DFT results

Ga2 Se1 Te1 (R3m), -0.5% (0001) biaxial strain; MACE-MPA-0+D3(BJ) (machine-learned potential) (remark: without LO-TO splitting); highest zone-center phonon frequency: 266 cm-1
Ga1 In1 O2, atomically thin sheet; PBE+D3(BJ) (remark: doubtful); electron affinity: 6.49 eV
VO₂(R); revPBE; density of states within about 0.2 eV of the Fermi level: 0.507 states/eV per atom; spin polarisation near the Fermi level: 98.53 %; largest spin moment on one atom: 0.954 μB
Si4 Ti3 Zr1 (Pmmm); PBEsol; formation energy: -0.60 eV/atom
Ca1 O6 Pb1 Zr2 (P4/mmm); SevenNet-0+D3(BJ) (machine-learned potential); lowest optical phonon at the zone centre (negative if imaginary): -203.8 cm⁻¹
Al9 Nb1 Ta2 (Fmmm), +1.6% [001] uniaxial strain, lateral dimensions fixed; PBE; density of states within about 0.4 eV of the Fermi level: 0.187 states/eV per atom; energy relative to the unstrained cell: 3.633 meV/atom; uniaxial stress, positive in tension: 4.556 GPa
CuGaSiO4 (Cc), -1% biaxial strain in the (001) plane; r2SCAN+D4; energy relative to the unstrained cell: 1.365 meV/atom; mean in-plane stress, positive in tension: -2.018 GPa
Al2 La1 Lu1 O6 (I4̄2m), +1.5% (001) biaxial strain; PBE; volume: 10.8 Å³/atom